| Crystal | Case | Method | Remark | ¹⁴N isotropic hyperfine coupling constant [MHz] | Dipolar hyperfine coupling T of ¹⁴N (A∥ = A_iso + 2T) [MHz] | e²Qq/h (¹⁴N) [MHz] | net spin within the atom's Voronoi cell [electrons] |
|---|---|---|---|---|---|---|---|
| w-aluminium nitride | nitrogen-site sulfur next to aluminum-site germanium, charge +1, spin 1/2, about Cs symmetry, nucleus: N with 3 Al at 1.89 to 1.91 Å and 1 Ge at 1.91 Å, 1.91 Å from the atom with the most spin | DD-PBE0 on HSE06 geometries | this charge is never the stable one | 41.2 | 4.50 | 1.74 | 0.096 |